First-principles data

PBEsol gives a V_Te× center (site 4 of 4) in Cd3STe2 (P3m1, No. 156) (pure-element reservoirs, 48-atom supercell) a formation energy of 2.50 eV. LDA predicts that a (11-20) slab of zinc monoxide (ZnO) (R3m, No. 160) (4.8 Å thick film) has an ionization potential of 5.87 eV. When ZnO (P63mc) is measured, the ionisation energy is 8 eV (approximate). TASK gives a Cu_Ni center in wolframite-type nickel(II) molybdate (sublattice concentration 1/4) (remark: not the ground state) a net spin moment of the cell of 6.998 μB and a largest spin moment on one atom of 1.674 μB. HSE06 gives the (100) surface of Zr3W3N4 (C2) (15.7 Å film) a calculated band gap of 0.00 eV. PBEsol gives a V_W× center in W-Cr-Al compound WCr4Al (F-43m, No. 216) (pure-element reservoirs, 24-atom supercell) a formation energy of 4.96 eV. PBEsol gives a (001) slab of SrMgGe (strontium magnesium germanide) (Pnma, No. 62) (16.9 Å thick film) a surface energy of 0.79 J/m². HSE06 gives a (100) slab of ordered Hf0.2Ti0.8C (I4/m, No. 87) (10.3 Å thick film) a calculated band gap of 0.00 eV. r²SCAN+D3(BJ) predicts that Cu2BiF8 (copper bismuth fluoride) (C2/m, No. 12) (remark: doubtful: it includes the strain energy of another functional's geometry) has a formation energy of -1.98 eV per atom. PET-OMAD-S (machine-learned potential) predicts that a (11-20) slab of Sr-Y-Au-Zn compound SrYAu2Zn2 (P-3m1, No. 164) (6.8 Å thick film) has a surface energy of 1.01 J/m². PBEsol+DMFT predicts that the Mn-Fe-Ni compound MnFe2Ni2 (P4/mmm, No. 123) has a largest lasting moment of a d shell in the paramagnet of 3.338 μB and a largest instantaneous moment of a d shell of 3.532 μB. r²SCAN predicts that a neutral Zr-on-Pt antisite in ZrCoPt2 (I4/mmm) (36-atom cell) has a density of states within about 0.4 eV of the Fermi level of 0.496 states/eV per atom, a spin polarisation near the Fermi level of -23.33 %, a net spin moment of the cell of 13.15 μB and a largest spin moment on one atom of 1.880 μB. mBEEF gives La substituting for Sc (site 1 of 2) in Sc4InSnC2 (P-6m2) (1 in 16) a density of states within about 0.4 eV of the Fermi level of 0.381 states/eV per atom. r²SCAN gives Ca4SnP (calcium tin phosphide) (P4/mmm, No. 123) a density of states within about 0.4 eV of the Fermi level of 0.355 states/eV per atom. HSE06 predicts that an As_i× center in InAl3As3Sb (R3m, No. 160) (cell size N_atoms = 32) has a calculated gap between filled and empty levels of 0.000 eV. r²SCAN+D3(BJ) gives a V_F× center (next to 1 Cs and 5 Rb) in ordered Cs0.2Rb0.8F (C2/m, No. 12) (cell size N_atoms = 30) a calculated widest gap near the Fermi level of 5.133 eV and a calculated gap between filled and empty levels of 0.572 eV. LDA gives a (110) slab of Y5Te (yttrium telluride) (P4/mmm, No. 123) (10.7 Å thick film) (remark: doubtful: it includes the strain energy of another functional's geometry) a surface energy of 0.99 J/m². HSE06 predicts that a P_i× center in In3Al5PAs7 (Pm, No. 6) (cell size N_atoms = 32) has a calculated widest gap near the Fermi level of 0.576 eV and a calculated gap between filled and empty levels of 0.000 eV. PBEsol gives the Zr-Pd-Sn compound ZrPdSn (P63/mmc, No. 194) a bulk modulus of 139 GPa. PBEsol gives a V_Pb× center (site 1 of 6) in ordered PbS0.5Se0.5 (Pm, No. 6) (cell size N_atoms = 24) a mean outward shift of the defect site's first shell of neighbours of 0.068 Å and a largest shift of a host atom of 0.102 Å. r²SCAN gives InAl3Sb3As (P1, No. 1) a hole mass (harmonic mean over directions) of 0.186 m_e and an energy of mixing from InAl3Sb4 and InAl3As4 in the Cm structure of 19.70 meV/atom. r²SCAN gives a (11-20) slab of Mg4Pt2GaGe (magnesium platinum gallium germanide) (P-6m2, No. 187) (10.9 Å thick film) a work function of 4.26 eV. HSE06 gives a (001) slab of Sr-Ca-Ag compound SrCaAg (C2/m, No. 12) (14.5 Å thick film) a work function of 2.69 eV. r²SCAN gives a Sb_Te× center (site 1 of 2) in Y6Si2SbTe3 (P-1, No. 2) (cell size N_atoms = 36) a density of states within about 0.4 eV of the Fermi level of 0.182 states/eV per atom. PBEsol gives a V_Ca× center (site 2 of 3) in Ca-In compound Ca5In (P4/mmm, No. 123) (supercell of 24 atoms, under calcium-rich conditions) a formation energy of 1.50 eV.